DFT (r2SCAN) run on In4N3P (R3m) finished: density of states within about 0.2 eV of the Fermi energy = 0.079 states/eV per atom
AM05 run on Cd₄HgO₅ (C2/m) finished: density of states within about 0.2 eV of the Fermi energy = 0.285 states/eV per atom
LAK run on Pt2NiCuAl6 (Amm2) finished: density of states within about 0.2 eV of the Fermi energy = 0.218 states/eV per atom
DFT (PBEsol) run on Be₂SnPbAs₄ (I4̄), at 2 GPa finished: density of states within about 0.2 eV of the Fermi energy = 0.030 states/eV per atom